Formula; Case; Theory; Remark; Core-level O 1s binding-energy shift (relative to its element's mean in the defect-free film) [eV]
InGaZnO4 in the amorphous phase; "O atom (neighbours Ga at 1.89 Å (which has 4 O), In at 2.12 Å (6 O), Zn at 2.17 Å (4 O), In at 2.19 Å (5 O); 2.78 Å from the defect) at an O vacancy (charge 0; the missing O was bonded to 1 In, 1 Ga and 2 Zn; nearest metals In at 1.7 Å, Zn at 1.9 Å, Zn at 2.1 Å, Ga at 2.6 Å and In at 3.3 Å)"; r2SCAN ΔSCF; "not checked against measurements; a learned potential made the glass"; 0.57